DFT results

When a neutral H interstitial in ScF3 in R-3c (32-atom cell) is calculated with DFT (PBEsol), the largest shift of a host atom is 0.048 Å.